Computed values

With ωB97M-V/SMD//B3LYP-D4, we obtain for aqueous Ge-Si scission with F⁻ as the etching species (GeH(GeH₃)(SiH₃)-SiH₃ cluster for SiGe) (adduct-free direct pathway, 1 M etchant, 3 added explicit waters) (remark: this method missed its lab check; no saddle was found, so a constrained structure stands in for it) an electronic energy of the first transition state relative to the separated reactants (Ge-F forms and Ge-Si breaks) of 115.2 kJ/mol and an E_elec of the Ge–O bond-forming transition state TS2 relative to the sum of the isolated reactant energies of 116.1 kJ mol⁻¹.
Calculations on Pd_2 on Si(111):CH₃, one CH₃ per outermost Si atom (lowest total energy among the structures sampled, no cluster-surface reaction) with HSE06+D3(BJ)//r2SCAN+rVV10 (remark: the same calculation in r2SCAN+rVV10 missed its lab check; an atom lies within the surface; a much lower form may have been missed; rests on an intact structure that is metastable against reacting with the surface; a lower structure may have been missed; the heaped form may be barely stable, or a saddle) yield an energy released per atom on forming the adsorbed cluster from free gas-phase atoms (positive if exothermic) of 1.50 eV.
Calculations on gaseous HfCpH3⁻ (doublet, anion of: (cyclopentadienyl)trihydridohafnium) with ωB97X-D3(BJ) yield a zero point energy (ZPE) of 2.668 eV.
With r2SCAN on r2SCAN+rVV10 geometries, we obtain for a C atom (in C5HF6O2; bonded to 3 F and C; one of 2 alike) of reacted hexafluoroacetylacetone (enol) (split into C5HF6O2 (on Ti) and H (on O)) on bare anatase-phase TiO₂ (101) substrate (coverage = 0.86/nm2) (remark: other products may be lower) a net Bader charge of the carbon atom in the ground state of 1.88 e, an atoms-in-molecules (AIM) charge on C with the core vacancy present and its charge counted of 0.93 e and an increase in the adsorbate's Bader electron population with the core hole (an overestimate of the charge transfer) of 0.13.
Calculations on the band of the O-H stretch of hydrogen-bonded OH bonded to Si (one mode per cell) at the reacting site after the step O-H* + O-MoCl4* → (O)2MoCl3* + HCl (earlier: MoCl5 binds at O-H and loses Cl as HCl) on amorphous SiO₂ with 4.1 OH/nm² (1.5 nm² per periodic cell) with r2SCAN+rVV10 (remark: such values missed their lab check in r2SCAN+rVV10; one small patch, and a learned potential made the glass; the product may have lower forms; rough for a hydrogen-bonded group) yield a Morse estimate of the anharmonic vibrational wave number of 3270 1/cm.
Calculations on a substitutional Sb impurity at a lattice site 4.2 Å beneath the (0001) surface of Ru with rev-vdW-DF2 yield a h_Sb above the clean-surface top atomic plane of -4.18 angstrom, an off-site displacement of Sb of 0.01 angstrom, a r(Sb–nearest Ru) of 2.73 angstrom, an atoms-in-molecules (AIM) charge of antimony of 0.43 e and a largest host-lattice atomic displacement u_max of 0.11 angstrom.
With HSE06 hybrid DFT, we obtain for a two-Si-backed N dangling-bond trap near the Si₄O₅N₂-on-Si(001) interface (4.6 Å into the amorphous Si4O5N2 from interface 2, total charge 0, reaction: N• + H2 → N-H + H) (remark: one path at one site in one model; not checked against measurements) an apparent activation energy relative to the separated neutral dangling bond and gas-phase H₂ of 0.30 eV, a final-state energy relative to the isolated neutral dangling bond and gas-phase H₂ of -0.49 eV and a total-energy change from separated reactants to separated products of -0.50 eV.
Calculations on the reaction CH2CCC* → CH2C* + C2* on Ni/Si-terminated NiSi(111) precovered with 13.0 Si per nm² (1.16 nm² cell) with rev-vdW-DF2 (remark: not checked against measurements; the surface itself rearranges) yield a reaction energy with each species adsorbed separately of 0.32 eV.
Calculations on ZrN (space group Fm-3m) (in shear on (111) along [11-2], other stresses relaxed) with r2SCAN meta-GGA yield an effective elastic constant of the slowest sound wave at shear strain γ = 21% of 69.7 GPa and an effective elastic constant of the slowest sound wave at shear strain γ = 24.5% of 47.6 GPa.
Calculations on GeCl4 adsorbed on a-Si₂N₂O with mixed termination (1.7 NH₂ + 3.4 OH + 3.4 NH per nm²) (in-plane cell area 1.18 nm²) with optB88-vdW//r2SCAN+rVV10 (remark: not checked against measurements; includes a surface proton's move; one patch of a glass that a learned potential made; the slab has a lower form) yield an energy of molecular adsorption, with negative values meaning bound of -0.81 eV.
With r2SCAN meta-GGA, we obtain for O at the Σ5 (210)[001] symmetric tilt grain boundary in bcc Mo (one solute atom per 0.89 nm²) (remark: not checked against measurements) an E(solute at its most stable site on either fracture surface) − E(solute on an interstitial site in bulk Mo) of -4.87 eV.
Calculations on the reaction MoCl5 → MoCl4* + Cl* (dissociative adsorption) on pristine Au(111) surface (in-plane supercell area 1.16 nm²) with r2SCAN+rVV10 yield a Bader charge on the reacting Au atom in the transition state of -0.20 e, a Bader charge on the reacting Mo atom in the transition state of 1.67 e and a Bader charge on the reacting Cl atom in the transition state of -0.43 e.
With a collision-limit estimate on ωB97M-V//PBE0-D3(BJ), we obtain for the gas-phase reaction InMe(OH)2 → InMe(OH) + OH (remark: not checked against measurements) a log₁₀ of the upper-bound high-pressure-limit rate coefficient in s⁻¹ at 200 °C of -22.5, a log₁₀ of the upper-bound high-pressure-limit rate coefficient in s⁻¹ at 300 °C of -15.5 and a log₁₀ of the upper-bound high-pressure-limit rate coefficient in s⁻¹ at 400 °C of -10.5.
Calculations on the band of the Hf-Cl stretch of Cl bonded to Hf (the higher in wavenumber of 2 such; one mode per cell) at the reacting site after the step O-H* + HfCl4 → O-HfCl3* + HCl on Ge(100)-(2×1):H,OH (one of each per dimer, OH at the same end of every dimer in a row) (1.3 nm² per periodic cell) with DFT (PBEsol) (remark: the product may have lower forms) yield a ν̃_harm of 375 1/cm.
Calculations on the reaction Si-N + H2O → Si-OH + H-N of one molecule with one Si-N bond in a-Hf₂Si₂O₅N₂ (at one 1.69 Å bond picked as typical, with the attacked Si bonded to 2 O and 2 N, and the leaving N to 3 Si at angles of 120° and 151° to the bond, in the product) with r2SCAN+rVV10 (remark: a learned potential made the glass; other bonds change too; the attacked bond doesn't fully break) yield a distance of the departing nitrogen atom from the attacked silicon atom of 1.82 angstrom, a separation between the Si under attack and the incoming molecule's O of 1.73 angstrom, a distance between the O of the molecule and the transferred H of 2.71 angstrom and a d(N_leaving–H_transferred) of 1.03 angstrom.
Calculations on atomic nitrogen adsorbed on rhodium (111) with carbon preadsorbed at 4.0 atoms/nm² (slab cell with a surface area of 1.01 nm²) with rev-vdW-DF2 yield a nearest surface Rh distance from adsorbate N of 1.91 angstrom.